First-principles data

Crystal; Symmetry; Functional; D(E) averaged from about 0.2 eV below to about 0.2 eV above EF [states/eV per atom]; Near-EF spin polarization [%]; Maximum atom-resolved spin moment [μB]
VPt2Se4Te2; C2/m, monoclinic; TPSS; 0.465; 54.62; 1.626